DFT results

evGW@r²SCAN predicts that rhombohedral AgRb4H5 [R-3m, No. 166] (in the Rb4KH5 lattice) has a calculated band gap of 3.16 eV.
GW (G₀W₀@HSE06) gives In5P3AsSb [Cm] (+0.75% biaxial strain in the (001) plane) a calculated band gap of 0.76 eV.
Stillinger-Weber (force field) gives Zn3HgSSeTe2 [Cm] a volume of 26.1 Å³ per atom.
SevenNet-l3i5 (machine-learned potential) gives tetragonal SnAlLiS4 [I-4, No. 82] an elastic constant C44 of 23.49 GPa, a Poisson's ratio (Hill average) of 0.258, a longitudinal speed of sound in a polycrystal of 3.973 km/s, a transverse speed of sound in a polycrystal of 2.269 km/s and an elastic Debye temperature of 260.1 K.
SevenNet-l3i5 (machine-learned potential) predicts that CuPdSn8 [C222] has a shear modulus (Hill average) of 8.44 GPa, a Young's modulus (Hill average) of 23.99 GPa, a Poisson's ratio (Hill average) of 0.421, a longitudinal speed of sound in a polycrystal of 2.864 km/s, a transverse speed of sound in a polycrystal of 1.060 km/s and an elastic Debye temperature of 122.9 K.
GGA-PBEsol predicts that trigonal AlGaAsSb [P3m1, No. 156] has a shear modulus (Hill average) of 34.07 GPa, a Young's modulus (Hill average) of 86.08 GPa, an elastic constant C11 of 111.8 GPa, an elastic constant C12 of 40.65 GPa and an elastic constant C13 of 28.21 GPa.
GGA-PBEsol gives monoclinic Zn2Mg2Sr [C2/m, No. 12] (remark: without LO-TO splitting) a highest zone-center phonon of 243 cm⁻¹.
PBEsol+DMFT gives cubic PdIrYLa [F-43m, No. 216] a calculated band gap of 0.00 eV.
optPBE-vdW gives tetragonal Al4Hg3InZn4 [I4mm, No. 107] a volume of 20.2 Å³ per atom.
rev-vdW-DF2 gives NbRu2Al [Fm-3m] a lowest optical phonon at the zone centre (negative if imaginary) of 201.5 cm⁻¹.
r²SCAN predicts that rhombohedral sodium lanthanum sulfide [R-3m, No. 166] has a lowest optical phonon at the zone centre (negative if imaginary) of 110.6 cm⁻¹, a mean electronic relative permittivity of 4.749, a long-wavelength refractive index (mean over directions) of 2.179 and a birefringence (extraordinary less ordinary index) of -0.254.
GGA-PBEsol gives hexagonal InZr4GeN2 [P-6m2, No. 187] a density of states within about 0.2 eV of the Fermi level of 0.424 states/eV per atom, a shear modulus (Hill average) of 81.67 GPa, a Young's modulus (Hill average) of 208.4 GPa, an elastic constant C11 of 245.8 GPa, an elastic constant C12 of 87.34 GPa and an elastic constant C13 of 122.1 GPa.
MACE-MPA-0 (machine-learned potential) gives RhIn2 [Cmc21] (+3% uniaxial strain along [001]) an energy relative to the unstrained cell of 2.923 meV/atom and a uniaxial stress, positive in tension of 1.329 GPa.
r²SCAN gives Fe3Co4Ge [P4/mmm] a formation energy of -0.22 eV per atom.
EAM (force field) predicts that tetragonal CuAgAu [I4mm, No. 107] has a bulk modulus of 132 GPa.
r²SCAN predicts that Cs3TlCl4 [I4/mmm] has a density of 3.817 g/cm³, a mean distance to the nearest neighbour of 3.351 Å, a lattice constant a of 6.875 Å, a lattice constant c of 13.71 Å and a mean distance from Cs to its 6 nearest neighbours of 3.460 Å.